DFT results

a-Y<sub>21.8</sub>Hf<sub>17.9</sub>O<sub>44</sub>N<sub>16.3</sub>
functional: r²SCAN+rVV10
remark: a learned potential made the glass
harmonic vibrational heat capacity per unit mass at 100 K: 0.143 J g⁻¹ K⁻¹
harmonic vibrational heat capacity per unit mass at 150 K: 0.210 J g⁻¹ K⁻¹
harmonic vibrational heat capacity per unit mass at 200 K: 0.261 J g⁻¹ K⁻¹
harmonic vibrational heat capacity per unit mass at 250 K: 0.298 J g⁻¹ K⁻¹
harmonic vibrational heat capacity per unit mass at 300 K: 0.324 J g⁻¹ K⁻¹
harmonic vibrational heat capacity per unit mass at 400 K: 0.356 J g⁻¹ K⁻¹

amorphous germanium-arsenic-selenium (17 at.% Ge, 28 at.% As and 55 at.% Se)
functional: r²SCAN+rVV10
remark: a learned potential made the glass
average Born effective charge of As: 1.10 e
average Born effective charge of Ge: 2.33 e
average Born effective charge of Se: -1.29 e